Simulation summary

MACE-MPA-0 (machine-learned potential) predicts that Cd₂Sn₂SeTe₃ (R3m, #160) has a lowest optical phonon frequency at Γ (imaginary shown as negative) of 16.16 cm⁻¹. PBEsol gives the Hf-Pt-Pd compound HfPtPd₂ (I4/mmm, #139) a (ρλ)_avg over directions of 16.64 10⁻¹⁶ Ω m², an in-plane ρλ product of 19.73 10⁻¹⁶ Ω m², a ρ0 × λ (∥ c) of 12.67 10⁻¹⁶ Ω m², a Hill-averaged Poisson ratio of 0.317, a longitudinal sound speed in the polycrystalline material of 4.647 km s⁻¹ and a polycrystalline transverse sound velocity of 2.408 km s⁻¹.